Computed values

Within RPBE//rev-vdW-DF2, the bond scission of adsorbed CH$_2$CH(CH$_2$)NC(CH$_3$)NC(CH$_2$)CH$_2$ that gives CH$_3$CNCH(CH$_2$)CH$_2$* and CH$_2$C(CH$_2$)N* on the Al-terminated (100) surface of NiAl is found to have an E$_a$ from the adsorbed reactant of 1.15 eV. a Ga dangling bond (backed by three N) near the interface of HfO2 on GaN(0001) (0.7 Å into the GaN from interface 1, the Ga face, (0001), of GaN against HfO2, total charge 0, reaction: Ga-H + H2O → Ga-OH + H2) was studied in HISS + transition-state theory with a kT/h prefactor (remark: one path at one site in one model; not checked against measurements), where its log10 k$_f$ (k$_f$ in s⁻¹, ZPE-corrected) at 125 °C equals -4.1, its log10 k$_f$ (k$_f$ in s⁻¹, ZPE-corrected) at 400 °C equals 3.1, its decadic logarithm of the ZPVE-corrected rate constant of the reverse reaction in s⁻¹ at 125 °C equals -5.7 and its decadic logarithm of the ZPVE-corrected rate constant of the reverse reaction in s⁻¹ at 400 °C equals 2.1. a free-standing rutile (P42/mnm) TiO$_2$(110) slab with 6 cation layers (p(2×1), clean surfaces, 1 substitutional Ca at Ti sites with 1 O vacancy per 38 Å² cell, dopants in the middle of the film) was studied in LDA on r²SCAN+rVV10 geometries (remark: not checked against measurements), where its solution energy (taking up rock-salt CaO and giving off rutile TiO2) equals 1.363 eV per Ca and its magnitude of the dopant-induced change in the vacuum potential step across the slab equals 0.36 eV. Within RPBE on r²SCAN geometries, a Ge dopant on a N site in N$_3$Nb$_4$ in No. 139 (most stable of the symmetry-inequivalent sites) (remark: not checked against measurements) is found to have a dissolution energy of Ge with bulk Ge and N$_2$ as reference states of 5.27 eV. Within r2SCAN, V_In with 2 added H near the a-HfO$_2$/a-In$_2$O$_3$ interface (in the amorphous In$_2$O$_3$, 3.0 Å away from interface 1) (remark: one site in one model; this method missed its lab check) is found to have an O-H bond length, charge state +1 of 1.023 Å, an O-H stretch harmonic vibrational frequency in the +1 charge state of 2547 1/cm, an O-H stretch wavenumber with anharmonic correction, charge +1 of 1925 1/cm, a harmonic O-D stretch wavenumber at charge state +1 of 1854 1/cm and an O-D local vibrational mode (LVM) frequency with anharmonic correction, charge state +1 of 1522 1/cm. Within r²SCAN ΔSCF on r²SCAN+rVV10 geometries, a C atom (bonded to H, 2 C and Mg; C-C 1.42 Å, C-Mg 2.33 Å; one of 5 alike) of intact adsorbed MgCp2 on p(2×2) asymmetric-dimer reconstruction of clean Ge(100) (at a coverage of 0.78/nm²) (remark: its lab check passed, but had no case like this; partly dissociated, with a bond stretched by over 18%) is found to have a C 1s core ionization energy (relative to the vacuum level of the surface with no adsorbate, calibrated using one experimental peak) of 289.24 eV. Within PBE0-D3(BJ)/SMD//B3LYP-D4, the aqueous reaction NH2OH + H16Si10 (SMILES [SiH2]1[SiH]2[SiH2][SiH]3[SiH2][SiH]1[SiH2][SiH]([SiH2]2)[SiH2]3) → H19NOSi10 (SMILES NO[SiH]1[SiH2][SiH]2[SiH2][SiH]([SiH3])[SiH2][SiH]([SiH2]1)[SiH2]2) (purely implicit solvation in pure water, undissociated molecules at 1 M) (remark: checked against only a few measurements) is found to have a ΔG$_{rxn}$ at 25 °C of 6.6 kJ/mol. Within HSE06, interstitial Li paired with a substitutional Au dopant in Si-I (q = +1, S = 3/2, approximately C_3v symmetry) (remark: the ground state is unsure) is found to have an integrated spin density summed over all Au sites of 0.46 electrons, an integrated spin density summed over all Li sites of 0.07 electrons and an integrated spin density summed over all Si sites of 2.47 electrons. Within r²SCAN-D4/SMD//B3LYP-D4, the aqueous reaction HF + SiH2(OH)(GeH3) → SiHF(OH)(GeH3) + H2 (undissociated molecules at 1 mol/L in pure water, no explicit solvent) (remark: checked against only a few measurements; the continuum hydrates HF too weakly) is found to have a ΔG$_{rxn}$ at 25 °C of -119.8 kJ/mol. Interstitial Pd in CuAu-I Ga$_{0.5}$Al$_{0.5}$As (atomically ordered alloy) was studied in G0W0 from r²SCAN + r²SCAN relaxation energies (remark: a lower state may be missing; less sure for a partly filled d or f shell; not converged with the cell's size; not checked against measurements), where its charge-state transition level (0/1+) referenced to the VBM equals 0.10 eV. Within HSE06 on r²SCAN geometries, a Zn atom (bonded to 4 O; 2.76 Å from the defect) at an O vacancy holding one H (charge +1; as H on metal; the missing O was bonded to 1 In and 2 Ga; nearest metals Ga at 1.9 Å, In at 2.1 Å, Ga at 2.4 Å, Zn at 2.8 Å and In at 3.6 Å) in a-InGaZnO (In:Ga:Zn = 1:2:1) (remark: such values missed their lab check; a learned potential made the glass) is found to have a nuclear quadrupole coupling constant C_Q of ⁶⁷Zn of 14.5 MHz. an H at an O vacancy site in amorphous In Hf oxide with In and Hf in the atomic ratio 5:1 (site-averaged) was studied in HSE06 (relaxed in HSE06) (remark: a learned potential made the glass; not checked against measurements), where its H incorporation energy per atom in the vacancy, referenced to H$_2$ gas, charge 0 when empty and +1 when filled, Fermi level at the CBM (negative is favorable) equals -0.21 eV. Within r²SCAN ΔSCF, an O atom (neighbours Ga at 1.79 Å (which has 4 O), Ga at 1.82 Å (4 O), Zn at 2.10 Å (5 O); 3.01 Å from the defect) at an O vacancy (charge +2; the missing O was bonded to 3 Ga; nearest metals Ga at 2.0 Å, Ga at 2.5 Å, Ga at 3.1 Å, Ga at 3.5 Å and Ga at 3.5 Å) in amorphous Ga-Zn oxide (Ga:Zn = 2:1) (remark: not checked against measurements; a learned potential made the glass; without the cell's charged background, about 0.2 eV higher per unit of positive charge) is found to have an O 1s XPS binding energy shift vs. the mean over O atoms in the defect-free film of -0.14 eV. Within r2SCAN, the O self-interstitial paired with a Hf dopant on an In site in cubic In$_2$O$_3$ (lowest-energy configuration for each charge state) (remark: not checked against measurements) is found to have a charge-state transition level (1-/1+) referenced to the VBM of 1.26 eV, a pressure coefficient of ε(+1/-1) − E$_V$ of -2 meV/GPa and a pressure dependence of the (+1/-1) level depth below E$_C$, d(E$_C$ − E$_T$)/dP of 35 meV/GPa. An O atom (bonded to 2 In and 2 Ga at 1.84 to 2.48 Å) in a-InGaZnO (In:Ga:Zn = 4:1:1) (defect-free, melt-quenched sample 7) was studied in r²SCAN with semicore states (remark: such values missed their lab check; a learned potential made the glass), where its ¹⁷O quadrupole coupling constant (C_Q) equals -3.81 MHz. Ru on Al's site in α-Al2O3 in R-3c (charge +2, spin 3/2, about C3 symmetry, nucleus: Al with 6 O at 1.80 to 2.08 Å, 2.74 Å from the atom with the most spin) was studied in DD-PBE0 on HSE06 geometries (remark: the isotropic part lacks core polarization), where its ²⁷Al Fermi contact coupling A$_{iso}$ equals 0.31 MHz and its ²⁷Al dipolar hyperfine coupling b (A$_∥$ = a$_{iso}$ + 2b) equals 0.83 MHz.